Crystal; System; Theory; Remark; Result
gaseous MoO2Cl2(OH2); -; PBE0-D3(BJ); -; "shortest Mo–O bond distance between the central atom and a ligand 1.657 Å; longest Mo–O distance from central atom to ligand 2.439 Å; d(Mo-Cl), centre to ligand 2.296 Å; IAO charge on the central Mo 1.59 e; QTAIM atomic charge q(Mo) at the central atom 2.53 e"
gaseous Mo(OiPr)5; -; PBE0-D3(BJ); -; "shortest Mo–O bond distance between the central atom and a ligand 1.842 Å; longest Mo–O distance from central atom to ligand 1.928 Å; IAO charge on the central Mo 1.74 e; QTAIM atomic charge q(Mo) at the central atom 2.59 e"
gaseous MoO2(NEtMe)⁺; singlet, cation of: (ethylmethylamido)dioxomolybdenum; ωB97X-D3(BJ); -; "minimum center–ligand bond length r(Mo–O) 1.652 Å; maximum centre-to-ligand Mo–O distance 1.666 Å; Mo–N distance 1.862 Å; smallest ∠(N–Mo–O) 106 deg; maximum bond angle θ(N-Mo-O) 107 deg; O–Mo–O angle 110 deg"
gaseous MoO2H⁺; triplet, rearranged, cation of: hydridodioxomolybdenum; ωB97X-D3(BJ); -; "d_min(Mo–O) 1.622 Å; Mo–H distance 2.688 Å"
gaseous MoOCl(OMe); name: chloro(methoxo)oxomolybdenum; ωB97X-D3(BJ); -; "minimum center–ligand bond length r(Mo–O) 1.654 Å; maximum centre-to-ligand Mo–O distance 1.866 Å; Mo–Cl distance 2.289 Å; smallest ∠(Cl–Mo–O) 115 deg; maximum bond angle θ(Cl-Mo-O) 117 deg; O–Mo–O angle 128 deg"
gaseous MoO(OH)2; name: dihydroxooxomolybdenum; ωB97X-D3(BJ); a ground state's spin is unsure; "minimum center–ligand bond length r(Mo–O) 1.662 Å; maximum centre-to-ligand Mo–O distance 1.904 Å; minimum O-Mo-O angle 113 deg; maximum O-Mo-O angle 125 deg"
gaseous [Mo(OMe)5]2; -; PBE0-D3(BJ); a ground state's spin is unsure; "shortest Mo–O bond distance between the central atom and a ligand 1.872 Å; longest Mo–O distance from central atom to ligand 2.120 Å; IAO charge on the central Mo 1.75 e; QTAIM atomic charge q(Mo) at the central atom 2.65 e; distance between the two central atoms 3.300 Å"
gaseous MoO2Cl2(thf); thf: tetrahydrofuran; PBE0-D3(BJ); -; "shortest Mo–O bond distance between the central atom and a ligand 1.664 Å; longest Mo–O distance from central atom to ligand 2.408 Å; d(Mo-Cl), centre to ligand 2.284 Å; IAO charge on the central Mo 1.58 e; QTAIM atomic charge q(Mo) at the central atom 2.53 e"
gaseous MoO(OMe)⁻; triplet, anion of: methoxooxomolybdenum; ωB97X-D3(BJ); -; "minimum center–ligand bond length r(Mo–O) 1.705 Å; maximum centre-to-ligand Mo–O distance 1.918 Å; O–Mo–O angle 145 deg"
gaseous Mo(O2CH)2⁺; quartet, cation of: bis(formato)molybdenum; ωB97X-D3(BJ); -; "minimum center–ligand bond length r(Mo–O) 2.007 Å; maximum centre-to-ligand Mo–O distance 2.107 Å; minimum O-Mo-O angle 63 deg; maximum O-Mo-O angle 177 deg"
gaseous MoO2(OMe)2; -; PBE0-D3(BJ); -; "shortest Mo–O bond distance between the central atom and a ligand 1.680 Å; longest Mo–O distance from central atom to ligand 1.855 Å; IAO charge on the central Mo 1.82 e; QTAIM atomic charge q(Mo) at the central atom 2.71 e"
gaseous MoO2MeCl⁺; doublet, rearranged, cation of: chloro(methyl)dioxomolybdenum; ωB97X-D3(BJ); -; "d_min(Mo–O) 1.629 Å; Mo–C distance 3.132 Å; Mo–Cl distance 2.187 Å"
gaseous MoO2Cl(OH)⁺; doublet, cation of: chloro(hydroxo)dioxomolybdenum; ωB97X-D3(BJ); -; "minimum center–ligand bond length r(Mo–O) 1.636 Å; maximum centre-to-ligand Mo–O distance 1.819 Å; Mo–Cl distance 2.175 Å; smallest ∠(Cl–Mo–O) 110 deg; maximum bond angle θ(Cl-Mo-O) 112 deg; minimum O-Mo-O angle 101 deg"
gaseous Mo(OEt)6; -; PBE0-D3(BJ); -; "shortest Mo–O bond distance between the central atom and a ligand 1.888 Å; longest Mo–O distance from central atom to ligand 1.899 Å; IAO charge on the central Mo 1.89 e; QTAIM atomic charge q(Mo) at the central atom 2.90 e"
gaseous MoO2(OH)2; name: dihydroxodioxomolybdenum; ωB97X-D3(BJ); -; "minimum center–ligand bond length r(Mo–O) 1.670 Å; maximum centre-to-ligand Mo–O distance 1.873 Å; minimum O-Mo-O angle 109 deg; maximum O-Mo-O angle 110 deg"
gaseous MoO(OH)4; -; PBE0-D3(BJ); -; "shortest Mo–O bond distance between the central atom and a ligand 1.656 Å; longest Mo–O distance from central atom to ligand 1.934 Å; IAO charge on the central Mo 1.94 e; QTAIM atomic charge q(Mo) at the central atom 2.85 e"